Calculated properties

Compound	Space group	Method	Calculated VBM–CBM gap [eV]
CsBi2CuS4	Cmc21	HSE06	1.27